Computed values

We ran r2SCAN+rVV10 on Mo(CO)6 adsorbed on a full inhibitor layer of 1-octanethiol (bound by OctSH → C8H17S* + ½ H2; 6.1 per nm²) on pristine W(110) (lateral cell area: 1.48 nm²) (remark: not checked against measurements) and found that its molecular adsorption energy (negative if bound) is -0.30 eV.
When Mo(CO)6 adsorbed on a full inhibitor layer of octylphosphonic acid (bound by OctPO3H2 + OH* → PC8H18O3* + H2O; 4.1 per nm²), less one molecule per cell, on amorphous SiO2 with 4.1 OH per nm² (1.45 nm² cell, gas at 10 Pa) is calculated with transition-state theory on rev-vdW-DF2//r2SCAN+rVV10 (remark: not checked against measurements; one patch of a glass that a learned potential made; the reference layer relaxed to a lower form; the slab has a lower form; with estimated vibrations), the log10 of the equilibrium fractional coverage by the intact molecule, ignoring reactions (250 °C) is -9.2.
We ran optB88-vdW//r2SCAN+rVV10 on the reaction MoO2Cl2 → MoO2Cl2 (which only trades Cl with the surface, and is left with no bond to it) on Cu(100) with 0.5 ML Cl in fourfold hollows, c(2×2) (lateral cell area: 1.01 nm²) (remark: not checked against measurements; a product has no bond to the surface, and might desorb) and found that its reaction energy (from the separated reactants to the adsorbed products) is -0.48 eV.
When MoF6 adsorbed on a full inhibitor layer of trimethoxy(propyl)silane (bound by Si(nPr)(OMe)3 → SiC5H13O2* + CH2O* + ½ H2; 2.0 per nm²), less one molecule per cell, on bare Mo(110) (1.54 nm² cell) is calculated with r2SCAN+rVV10 (remark: not checked against measurements; the reference layer relaxed to a lower form), the molecular adsorption energy (negative if bound) is -5.00 eV.
When the reaction Ru(tmm)(CO)3 → Ru(tmm)(CO)2* + CO* (Ru(tmm)(CO)3 = tricarbonyl(trimethylenemethane)ruthenium) at a full inhibitor layer of iodoethane (bound by EtI → C2H5* + I*; 1.7 per nm²), less one molecule per cell, on clean (100)-oriented TiN surface (lateral cell area: 1.78 nm²) is calculated with r2SCAN+rVV10 (remark: not checked against measurements; an unconfirmed saddle; its electronic state is in doubt), the transition-state energy (relative to the separated reactants) is -0.46 eV, the activation barrier (from the adsorbed state) is 0.70 eV and the shift of the transition-state energy by the inhibitor (inhibited less uninhibited surface, each at its best site) is 0.31 eV.
When the reaction [C7H7N]H* + Ru(EtCp)2 → [C7H7N]Ru(EtCp)* + EtCpH (Ru(EtCp)2 = bis(ethylcyclopentadienyl)ruthenium) at a full inhibitor layer of p-toluidine (bound by toluidine → C7H8N* + ½ H2; 1.9 per nm²) on pristine Ru(0001) (lateral cell area: 1.57 nm²) is calculated with r2SCAN+rVV10, the reacting H-C distance at the transition state is 1.20 Å, the reacting Ru-N distance at the transition state is 2.02 Å, the reacting N-H distance at the transition state is 1.58 Å, the reacting Ru-C distance at the transition state (shortest of 5) is 2.15 Å and the reacting Ru-C distance at the transition state (longest of 5) is 3.25 Å.
We ran r2SCAN+rVV10 on the reaction Ru(dmbd)(CO)3 → RuC9H10O3* (in which its C bonds to the surface's O; Ru(dmbd)(CO)3 = tricarbonyl(2,3-dimethylbutadiene)ruthenium) on bare amorphous HfO2 surface (lateral cell area: 1.19 nm²) (remark: one patch of a glass that a learned potential made) and found that its length of the new C-O bond in the product is 1.32 Å.